amorphous indium gallium zinc oxide with an atomic ratio of In:Ga:Zn = 10:1:1, In atom (bonded to 5 O; 3.45 Å from the defect) at an O vacancy holding two H (charge 0; as two H on metals; the missing O was bonded to 3 In; nearest metals In at 1.7 Å, In at 2.3 Å, In at 2.3 Å, In at 3.1 Å and In at 3.6 Å)
functional: r2SCAN
remark: not checked against measurements; a learned potential made the glass; with the core hole its sign may differ
In 1s binding energy shift in the initial-state approximation, relative to the In mean in the pristine film: 0.26 eV
In 1s binding energy shift in the initial-state approximation, relative to the same atom without the defect: 0.18 eV

the gas-phase reaction Lu(OtBu)3 → Lu(OtBu)2 + OtBu
functional: a collision-limit estimate on ωB97M(2)//PBE0-D3(BJ)
remark: not checked against measurements
log10(k∞,max/s⁻¹) at 200 °C: -30.5
log10(k∞,max/s⁻¹) at 300 °C: -21.9
log10(k∞,max/s⁻¹) at 400 °C: -15.8

ionizing electron–Zn(NH2)2 collision in the gas phase that yields the Zn(NH2) cation, a neutral NH2 fragment and 2 free electrons
functional: CCSD(T)//ωB97X-D3(BJ)
remark: not checked against measurements
minimum energy thermochemically required for the reaction at 0 K: 11.70 eV

OH⁻-mediated Ge–Si bond scission in the SiGe model cluster Ge(SiH3)2F-SiH3 in water, plus 3 explicit H2O, etchant conc. 1 M, proceeding associatively
functional: ωB97M-V/SMD//B3LYP-D4
remark: this method missed its lab check
relative electronic energy of the pre-reactive complex (separated reactants set to zero): -41.4 kJ/mol
electronic energy of TS1 (Ge–O bond formation and 2 H transfers) relative to the separated reactants: -31.0 kJ/mol
electronic energy change from the separated reactants to the first intermediate (adduct): -81.6 kJ/mol
relative electronic energy of TS2 (Ge-Si scission, separated reactants as zero): 42.6 kJ/mol
E_elec rel. to isolated reactants (2nd intermediate, bond broken, new group on centre): 8.9 kJ/mol
third-step (H transfer) transition-state electronic energy relative to the reactants at infinite separation: 35.4 kJ/mol

O at the coincidence interface of Cu(111) with Ta-terminated trigonal Ta2N(0001), substituting on the most compressed Cu site, one solute atom per 0.72 nm², matched at 13:9 surface cells, rotated by 13.9°, Ta2N strained by -1.2% and -1.2%
functional: r2SCAN
remark: not checked against measurements; an idealized interface, with no sites tried inside the Ta2N
impurity segregation energy, bulk Cu interstitial site as zero (negative = exothermic segregation): -1.23 eV

single H2O inserted into amorphous In-Ga-Zn oxide (1:1:2 cation ratio) as an intact molecule or an OH pair, at a site beside a void where it rests at charge 0 as two hydroxyls, with O bonded to Ga at 1.88 Å, In at 2.18 Å, and O bonded to Zn at 1.99 Å, Ga at 2.06 Å, Zn at 2.09 Å
functional: r2SCAN
remark: a learned potential made the glass; not checked against measurements, and a related check on crystals missed; one site in one model
E_2OH − E_molecule: -0.49 eV

wurtzite GaN with Gd on 33.3% of the cation sites, stress-free, one quasi-random Ga32Gd16N48 cell, single domain
functional: HSE06
remark: the same calculation in r2SCAN+rVV10 missed its lab check
d33: 13.1 pm/V
d31: -6.0 pm/V
d15: -5.6 pm/V
substrate-clamped piezoelectric response d33,f along c: 6.99 pm/V

Ba-substituted polar orthorhombic ZrO2 with Ba on 3.12% of cation sites and 1.56% of the O sites vacant to compensate it, (111) thin film under -2% epitaxial strain, equal biaxial, one Zr31BaO63 SQS supercell, single-domain, Cartesian 1 along the longest lattice vector of the polar cell, 3 along +P with fluorite as the zero of polarization
functional: r2SCAN+rVV10
remark: not checked against measurements
piezoelectric tensor element e33: -2.35 C/m²
piezoelectric tensor element e31: -1.34 C/m²
piezoelectric tensor element e32: -2.33 C/m²
piezoelectric tensor element e15: -0.17 C/m²
piezoelectric tensor element e24: 0.67 C/m²